When the oxygen–indium complex (O$_{\mathrm{i}}$–In$_{\mathrm{Si}}$) in diamond cubic silicon (Fd$\bar{3}$m, #227) (charge +1, Cs symmetry, local vibrational mode: the highest of 2, an asymmetric Si-O-Si stretch) is calculated with RPBE at r²SCAN's lattice (remark: the structure may be metastable in r2SCAN), the harmonic wavenumber (64-site cell, one k-point) is 911 cm-1.